Relaxed structures from a DFT study of a Si vacancy near the interface of Si4O5N2 on Si(001)

They can include metastable forms and reference structures, such as a clean host or a free molecule. Learned potentials proposed many of the starting structures, and made any amorphous part.

A periodic cell (H12N44O108Si307, charge -2), relaxed in HSE06:
471
Lattice="11.5491 11.5491 0 -11.5491 11.5491 0 -0.5436 -0.5228 28.8671" pbc="T T T"
O -0.636 7.284 0.147
O -0.64 18.826 0.14
O -8.25 11.319 0.349
O 3.3 11.321 0.347
O -11.158 11.354 0.332
O 0.392 11.358 0.331
Si -1.25 11.421 0.526
Si 10.299 11.416 0.528
Si -2.249 3.831 0.569
O 5.144 6.037 0.614
Si -6.608 11.251 0.636
Si 4.941 11.253 0.633
Si -2.248 15.377 0.563
O 5.15 17.583 0.615
Si 2.188 3.57 0.663
Si -6.973 7.543 0.679
Si 4.572 7.547 0.677
Si 2.193 15.121 0.665
Si -6.379 14.844 0.83
Si 5.174 14.845 0.828
Si -2.072 7.448 0.995
Si -2.074 18.997 0.989
Si 2.278 19.137 1.048
Si 2.275 7.593 1.05
Si -9.705 11.354 1.145
Si 1.845 11.357 1.145
Si -1.981 13.341 1.833
Si 9.568 13.339 1.833
O -5.985 8.08 1.854
O 5.562 8.084 1.851
Si 1.799 5.528 2.049
Si -1.986 9.574 1.977
Si 9.561 9.571 1.978
Si -6.066 13.015 2.138
Si 5.483 13.016 2.136
Si -6.085 16.79 2.052
Si 5.469 16.788 2.054
Si 1.803 17.075 2.052
Si -2.162 5.516 2.224
Si -9.704 13.384 2.247
Si 1.848 13.386 2.248
Si -2.162 17.064 2.218
Si -6.009 9.668 2.303
Si 5.539 9.671 2.302
Si 1.823 9.432 2.408
Si 1.822 20.976 2.405
Si -3.966 13.273 3.272
Si 7.583 13.274 3.273
Si -0.187 1.863 3.429
Si -4.149 5.6 3.425
Si -0.146 5.56 3.443
Si -3.924 9.65 3.402
Si 7.621 9.652 3.403
Si -0.186 13.413 3.428
Si -4.15 17.149 3.419
Si -0.146 17.109 3.439
Si 3.652 5.563 3.527
Si -0.205 9.457 3.537
Si 3.657 17.113 3.53
Si -0.206 21.003 3.536
Si -7.844 13.275 3.646
Si 3.706 13.279 3.647
Si -7.851 9.568 3.758
Si 3.699 9.575 3.761
Si -4.04 7.606 4.716
Si 7.503 7.606 4.713
Si -4.047 15.2 4.746
Si -0.188 7.498 4.83
Si -3.956 11.484 4.827
Si -0.177 11.454 4.801
Si 7.587 11.486 4.83
Si 11.371 11.451 4.8
Si 7.505 15.199 4.75
Si -0.187 19.045 4.828
Si -0.164 3.705 4.878
Si 3.702 7.519 4.89
Si -7.842 15.235 4.933
Si 3.712 15.238 4.937
Si -0.166 15.256 4.875
Si 3.711 19.066 4.895
Si -7.895 11.449 5.07
Si 3.655 11.459 5.075
Si -2.138 19.081 6.146
Si -2.128 3.704 6.179
Si -2.135 7.535 6.153
Si 1.741 7.537 6.203
Si -5.893 7.556 6.203
Si 5.646 7.558 6.195
Si -5.875 11.423 6.237
Si -2.064 11.447 6.206
Si 5.672 11.439 6.248
Si 9.482 11.449 6.203
Si -5.897 15.223 6.231
Si 5.657 15.225 6.239
Si -2.131 15.25 6.175
Si 1.745 19.084 6.201
Si 1.755 3.684 6.254
Si -9.871 11.437 6.268
Si 1.678 11.441 6.272
Si 1.755 15.236 6.251
Si -2.093 9.484 7.526
Si 9.451 9.481 7.515
Si 1.723 21.025 7.548
Si 1.736 1.78 7.631
Si -5.878 5.63 7.578
Si -2.117 5.633 7.557
Si 1.753 5.631 7.594
Si -5.906 9.48 7.573
Si 1.714 9.479 7.551
Si 5.62 9.485 7.563
Si -5.906 13.314 7.605
Si -2.086 13.346 7.585
Si 1.736 13.339 7.632
Si 5.648 13.33 7.631
Si 9.463 13.344 7.586
Si -5.899 17.18 7.567
Si -2.124 17.18 7.551
Si 1.758 17.18 7.593
Si -0.184 5.642 8.942
Si 3.703 5.638 8.935
Si -7.881 9.495 8.88
Si -3.987 9.49 8.941
Si -0.184 9.491 8.922
Si 3.653 9.498 8.886
Si 7.544 9.494 8.912
Si -7.849 13.297 8.933
Si 3.691 13.304 8.947
Si -0.187 17.185 8.934
Si 3.714 17.184 8.929
Si -0.183 21.037 8.906
Si -0.178 1.783 8.97
Si -3.991 5.643 8.978
Si -4 13.306 8.961
Si -0.177 13.335 8.971
Si 7.566 13.336 8.986
Si -4.011 17.183 8.957
Si -3.961 3.717 10.335
Si -0.157 3.7 10.301
Si -7.864 7.598 10.266
Si -3.967 7.586 10.323
Si -0.164 7.594 10.294
Si 3.648 7.604 10.276
Si 7.534 7.589 10.284
Si -11.716 11.386 10.316
Si -7.863 11.373 10.3
Si -3.999 11.393 10.35
Si -0.171 11.401 10.326
Si 3.644 11.379 10.308
Si 7.525 11.391 10.324
Si -7.85 15.222 10.267
Si -4.019 15.236 10.283
Si 3.712 15.236 10.281
Si -0.164 15.254 10.305
Si -0.166 19.141 10.278
Si 1.782 3.658 11.631
Si -5.935 7.668 11.617
Si 5.583 7.668 11.608
Si -5.94 15.237 11.636
Si -2.106 15.206 11.626
Si 1.786 15.211 11.641
Si 5.637 15.252 11.644
Si -2.084 19.164 11.63
Si -2.032 3.723 11.701
Si -2.04 7.63 11.698
Si 1.742 7.573 11.69
Si -9.772 11.374 11.684
Si -5.959 11.384 11.691
Si -2.07 11.385 11.718
Si 1.745 11.352 11.721
Si 5.563 11.388 11.664
Si 9.456 11.394 11.678
Si 1.762 19.113 11.652
Si 5.544 5.703 12.844
Si -2.061 17.177 12.85
Si -5.932 5.714 12.865
Si -2.093 1.764 13.037
Si 1.753 5.571 12.957
Si -1.871 5.685 12.992
Si -9.799 13.299 13.047
Si -5.988 13.316 13.034
Si 5.573 13.313 13.01
Si 1.783 17.145 12.959
Si -9.73 9.461 13.079
Si -5.876 9.51 13.14
Si 5.587 9.525 13.115
Si 9.444 9.497 13.08
Si -2.101 13.324 13.059
Si 1.74 13.307 13.06
Si -1.974 9.515 13.152
Si 1.691 9.456 13.155
Si -3.925 5.797 14.043
Si -4.037 17.336 14.04
Si -0.195 16.999 14.241
Si 3.688 5.69 14.277
Si 3.739 17.237 14.284
Si -0.187 1.664 14.411
Si -4.066 13.276 14.39
Si -0.188 13.264 14.449
Si 7.493 13.28 14.361
Si -7.894 13.392 14.446
Si 3.679 13.372 14.422
Si -0.146 20.956 14.391
Si -0.011 5.581 14.496
Si 3.659 9.435 14.502
Si -7.806 9.463 14.513
Si -3.908 9.589 14.53
Si 7.534 9.618 14.508
Si -0.155 9.175 14.643
Si -4.2 3.867 15.255
Si -4.266 15.421 15.279
Si -0.124 18.913 15.528
Si -3.669 7.516 15.623
Si 7.435 7.547 15.599
Si 3.507 3.856 15.744
Si -0.202 11.276 15.742
Si 3.628 15.38 15.724
Si -0.296 3.544 15.777
Si -7.709 7.476 15.845
Si 3.41 7.453 15.828
Si -11.738 11.291 15.798
Si 3.711 11.443 15.776
Si -7.815 11.458 15.799
Si -0.275 15.18 15.817
Si 7.606 11.542 16.034
Si -3.916 11.515 16.057
Si 0.928 6.853 16.646
Si -2.471 3.84 16.724
Si -2.512 15.422 16.726
Si -1.54 7.017 16.797
Si -6.009 16.004 16.77
Si 5.654 16.019 16.758
Si -2.11 18.642 16.751
Si -5.58 6.817 16.892
Si 5.59 6.817 16.923
Si 1.744 18.435 16.894
Si 1.524 4.402 17.042
Si -9.806 11.727 17.003
Si 1.713 11.771 16.953
H -9.832 13.225 17.003
H 1.72 13.271 16.961
Si 1.709 15.933 17.03
Si -5.974 11.51 17.296
Si 5.545 11.519 17.271
N -2.213 5.393 17.396
N -2.286 16.989 17.392
Si -1.844 11.48 17.454
Si 9.658 11.506 17.453
O -3.269 2.735 17.746
O -3.272 14.329 17.766
O 1.222 7.899 17.987
O -6.208 10.122 18.203
O 5.327 10.121 18.162
O 1.419 19.383 18.206
O -5.553 15.504 18.31
O 6.035 15.5 18.306
O -2.029 10.189 18.43
O 9.425 10.237 18.442
N -5.918 12.896 18.414
N 5.616 12.894 18.402
N -1.808 19.192 18.391
O -1.322 1.099 18.52
O 1.93 3.729 18.519
O -5.262 6.98 18.498
O 6.217 6.967 18.463
N -1.741 7.576 18.472
O -1.349 12.641 18.544
O 1.978 15.282 18.525
Si 6.878 14.139 18.568
Si -4.679 14.164 18.579
Si -1.879 17.568 18.922
Si -1.926 5.95 18.95
Si -9.72 11.501 19.337
Si 1.805 11.508 19.277
Si 1.689 8.365 19.449
O 3.312 8.671 19.387
Si -2.134 8.909 19.413
O -0.453 17.005 19.446
Si -2.205 20.489 19.399
O -0.537 5.309 19.499
Si 4.351 9.919 19.466
Si -7.13 9.952 19.549
O -8.137 8.677 19.59
N 3.517 11.443 19.574
N -8.008 11.45 19.611
Si 1.806 19.924 19.669
Si -7.031 12.878 19.769
Si 4.505 12.856 19.759
Si -4.464 18.601 19.829
N 1.029 1.491 19.93
Si -4.426 7.086 19.879
N 1.126 9.997 19.935
N 1.019 13.05 19.905
Si -0.694 1.314 20.016
Si 1.896 3.057 19.991
N -3.735 8.675 20.003
N 7.753 8.653 19.98
N -10.381 9.986 20.028
Si -0.701 12.863 20.027
Si 1.898 14.593 19.992
N -3.135 5.904 20.134
O 7.371 13.848 20.077
O -4.182 13.885 20.089
N -3.098 17.481 20.098
O 1.271 7.092 20.476
N -8.092 14.081 20.544
N 3.453 14.068 20.546
O 5.33 9.649 20.733
O 1.332 18.656 20.658
O -1.211 20.582 20.735
Si 0.4 5.693 20.757
O -1.186 9.041 20.78
O -6.131 9.719 20.798
O 7.485 11.22 20.792
O -4.003 11.264 20.813
Si 0.42 17.259 20.791
O -1.423 2.472 20.895
H 6.111 6.818 20.899
H -5.435 6.908 20.928
O 10.601 11.538 20.898
O -0.925 11.554 20.939
O -1.422 14.037 20.896
O 1.297 15.851 20.942
O 1.315 4.311 20.956
Si 6.93 9.717 21.019
Si -4.527 9.752 21.051
Si -0.085 10.192 21.138
Si 7.006 12.72 21.2
Si -4.53 12.751 21.212
Si -0.118 21.733 21.152
N -6.209 12.719 21.324
N 5.328 12.696 21.315
Si -2.555 5.642 21.723
Si -2.564 17.205 21.701
N -0.816 5.896 22.015
Si -7.698 13.171 22.045
Si 3.845 13.155 22.041
N -0.825 17.437 22.009
H -8.683 12.088 22.072
H 2.858 12.074 22.07
Si -2.324 2.65 22.249
O -2.918 4.147 22.223
O -2.928 15.714 22.204
Si -2.321 14.223 22.251
O -3.593 13.227 22.441
O 7.957 13.191 22.421
O -3.486 18.236 22.547
O -3.475 6.677 22.573
O 7.222 9.248 22.559
O -4.242 9.266 22.588
O 0.605 10.349 22.62
O -11.022 10.354 22.65
Si -4.336 7.82 23.306
Si 7.181 7.806 23.292
O -5.925 7.441 23.371
O 5.602 7.398 23.372
O -1.429 2.414 23.567
O -7.613 13.591 23.626
O 3.938 13.586 23.618
O -1.421 13.996 23.569
H 1.302 4.827 23.68
Si -0.607 6.181 23.699
H 1.256 16.321 23.694
Si -0.618 17.721 23.697
O -0.777 7.761 24.07
Si -10.553 10.881 24.135
Si 1.011 10.879 24.118
O -0.774 19.302 24.067
H -4.483 4.394 24.337
N 0.838 5.475 24.299
O -8.328 8.087 24.344
O 3.21 8.081 24.346
H -4.5 15.941 24.335
N 0.828 17.013 24.292
O -9.054 11.491 24.355
O 2.503 11.493 24.365
O -1.928 17.099 24.442
O -1.911 5.552 24.454
O 0.03 0.534 24.603
O 0.026 12.08 24.559
Si -6.846 7.519 24.695
Si 4.688 7.506 24.699
Si -1.077 1.651 24.938
N -3.739 7.761 24.916
Si -7.978 12.593 24.895
Si 3.579 12.596 24.895
Si -1.068 13.201 24.924
N -3.751 19.309 24.897
N 0.871 9.486 25.107
N 0.872 21.028 25.111
N -4.442 4.961 25.171
N -4.457 16.512 25.167
Si -3.175 6.105 25.304
Si -0.651 8.76 25.343
Si -3.188 17.654 25.296
Si -0.65 20.301 25.341
O -6.942 6.036 25.381
O 4.589 6.03 25.397
O -6.654 11.814 25.417
O 4.903 11.819 25.414
Si -9.365 8.491 25.543
Si 2.178 8.495 25.546
O -1.774 9.908 25.47
O 9.776 9.901 25.467
O -2.331 12.462 25.619
O 9.212 12.457 25.633
N -6.186 8.628 25.833
N 5.355 8.623 25.825
Si 1.327 17.088 25.943
O -0.538 2.76 25.974
Si 1.331 5.545 25.95
Si -4.505 8.84 26.037
Si 7.037 8.837 26.025
N -4.289 10.562 26.041
N 7.259 10.558 26.037
O -0.515 14.293 25.971
O -8.512 13.509 26.119
O 3.045 13.514 26.117
Si -5.812 5.154 26.173
O 1.799 7.069 26.22
Si -5.822 16.699 26.177
O 1.797 18.611 26.204
Si -2.657 11.017 26.269
Si 8.891 11.007 26.272
O 2.459 4.465 26.38
O 2.461 16.015 26.373
O -0.654 7.909 26.713
O -8.61 9.359 26.665
O 2.938 9.366 26.662
Si -5.643 11.47 26.655
Si 5.91 11.471 26.654
O -0.654 19.449 26.709
N -6.461 15.23 26.803
N 5.093 15.236 26.8
N -2.684 6.176 26.929
N -2.69 17.725 26.919
N -0.014 5.245 26.989
Si -8.157 14.842 27.007
Si 3.398 14.847 27.004
N -0.017 16.786 26.984
Si -7.113 9.101 27.186
Si 4.434 9.102 27.181
Si -0.411 3.606 27.338
O -5.098 12.851 27.303
O 6.455 12.852 27.304
Si -0.408 15.146 27.334
O -5.25 6.034 27.426
Si -1.094 6.51 27.411
O -5.253 17.579 27.428
Si -1.098 18.051 27.405
O 7.439 8.382 27.537
O -4.106 8.387 27.551
Si -3.919 6.806 27.942
N -6.473 10.542 27.886
N 5.077 10.543 27.882
O -2.333 11.017 27.862
O 9.213 11 27.865
Si -5.494 14.303 27.94
Si 6.06 14.305 27.937
Si -3.922 18.353 27.936
O 0.696 2.849 28.226
O -7.184 7.899 28.245
O 4.362 7.902 28.242
O 0.695 14.398 28.232
O -1.693 3.578 28.287
O -1.7 15.115 28.27
O -4.137 3.423 28.512
O -4.142 14.971 28.514
H 1.212 7.3 28.56
H 1.215 18.838 28.556
N -8.376 14.547 28.723
N 3.176 14.552 28.721
